Computed values

compound; space group; system; method; remark; result
4H-SiC (space group P6₃mc) in which Cd replaces 6.25% of the Si atoms (3.0×10²¹ cm⁻³); -; neutral impurity under periodic boundary conditions, hexagonal-layer site surrounded by 4 C, site-symmetry group 3m, cell held at the undoped r2SCAN lattice, without spin-orbit coupling; LAK on r2SCAN geometries; "not checked against measurements; another form is close in energy, and other methods may prefer it; the valence band edge is ill-defined"; "calculated ⟨EIB⟩ − EV of the lowest minority-spin gap impurity band 0.46 eV; calculated minimum energy of the lowest spin-minority impurity band in the band gap, measured from the valence band maximum 0.12 eV; calculated maximum energy of the lowest minority-spin defect band in the gap above the valence band edge 1.27 eV; occupancy of the lowest minority-spin impurity band in the band gap 79 %; Cd-projected weight of the lowest spin-minority gap impurity band 22 %; proportion of the lowest in-gap impurity band localised on the neighbours of Cd (minority spin) 46 %"
polar orthorhombic (Pca21) ZrO2 with La on 3.12% of the cation sites, Sc on 3.12% of the cation sites and compensating vacancies on 1.56% of the O sites; -; stress-free, one quasi-random Zr30LaScO63 cell; r²SCAN; not checked against measurements; "arithmetic mean of the Voigt and Reuss bulk moduli 195 GPa; G_VRH 99 GPa"
ZnS; P63mc, no. 186; WZ, (0001)[1-100] shear loading, other σij = 0; r²SCAN; not checked against measurements; γ_eng at τ_peak 30.2 %
interstitial oxygen near the interface between amorphous HfO2 and the underlying amorphous In3GaZn2O8; -; in a-In3GaZn2O8 0.3 Å from interface 2, nearest neighbours 1 Hf + 1 In + 1 O when q = 0, 2 Hf + 1 In when q = -2; HSE06; "one site in one model; a metastable level; the glass itself may hold the carrier; not converged with the cell's size; its depth differs with its charge; this method missed its lab check"; "Fermi level above the amorphous In3GaZn2O8 VBM at which charge states -1 and -2 have equal formation energy 1.48 eV; Ec − E(-1/-2), amorphous In3GaZn2O8 0.78 eV; Fermi level above the amorphous HfO2 VBM at which charge states -1 and -2 have equal formation energy 1.46 eV; Ec − E(-1/-2), amorphous HfO2 4.10 eV"